Computed values

| Formula | Space group | System | Method | Result |
|---|---|---|---|---|
| VTi2NiSi4 | Pm | - | PET-OMat-S (machine-learned potential) | lowest zone-centre optic mode frequency (negative when imaginary) 122.0 cm⁻¹ |
| ordered InSb0.25As0.75 | P-43m, no. 215 | under biaxial strain of +2% in the (001) plane | DFT (PBEsol) | V/N 30.0 A^3/atom |
| Ti3NiSi4 | Pm, no. 6 | uniaxial strain ∥ [010]: +1.5% | DFT (PBEsol) | N(E) within ~0.2 eV of EF 0.475 states/eV per atom |
| PbTiO3 | P4mm, no. 99 | - | DFT (PBEsol) | calculated energy band gap 1.60 eV |